r2SCAN+rVV10 predicts that the reaction O-H* + WF6 → O-WF5* + HF (first ligand exchange) on amorphous InGaZnO₄ surface with an OH density of 6.9 nm⁻² (1.16 nm² simulation cell) (remark: not checked against measurements; one patch of a glass that a learned potential made; other bonds change too) has an adsorption energy before reaction (negative if bound) of -1.83 eV, a reaction energy (from the separated reactants to the separated products) of -0.85 eV, a reaction energy (from the separated reactants to the adsorbed products, before desorption) of -1.72 eV and a desorption energy of the gaseous product of 0.87 eV.
HSE06-D3(BJ)//r2SCAN+rVV10 with a CCSD(T) cluster correction predicts that the reaction Si-H* + AlMe2(OiPr) → Si-Me* + AlHMe(OiPr) (ligand's swap with surface hydrogen) on Si(100)-(2×1), with one H on each dimer atom (1.18 nm² cell) (remark: not checked against measurements) has an adsorption energy before reaction (negative if bound) of -0.61 eV, a reaction energy (from the separated reactants to the separated products) of -0.02 eV, a reaction energy (from the separated reactants to the adsorbed products, before desorption) of -0.42 eV and a desorption energy of the gaseous product of 0.39 eV.